DFT results

Formula & Theory & Remark & Atomic adsorption energy with respect to the isolated atom (negative means binding) [eV] \\
\hline
single adatom of Mo on the Cu(111) substrate capped with one pseudomorphic Co layer & RPBE & the same calculation in r2SCAN+rVV10 missed its lab check on metal adatoms; the added element's arrangement is assumed & -4.230 \\
C adatom on Ru(0001) & RPBE & not checked against measurements & -7.322 \\
single Mo adatom on Mo(110) with 25% of the surface-layer atoms replaced by Ta & RPBE & the same calculation in r2SCAN+rVV10 missed its lab check on metal adatoms; the added element's arrangement is assumed & -4.715 \\